First-principles data

1. gaseous MoH2(EtCp)(SiH3): PW6B95-D3(BJ)//ωB97X-D3(BJ) E(singlet) − E(triplet) 7.9 kJ mol⁻¹
2. gaseous Mo(CH3)Br3: ωB97M-V//ωB97X-D3(BJ) (remark: the singlet is spin-contaminated, so the true gap may be twice this) E(singlet) − E(triplet) 36.8 kJ mol⁻¹